First-principles data

Q: What does PBE+D3(BJ) give for tetragonal ordered CuAl0.5Ga0.5S2 (space group I-4)?
A: The formation energy referenced to the I-42d phases of CuAlS2 and CuGaS2 is 1.471 meV/atom.

Q: What does PBEsol+D3(BJ) give for an ultrathin sheet of monoclinic ordered SnS1.5Se0.5 (space group Pm) (thickness 1 layer)?
A: The calculated E_g is 1.06 eV.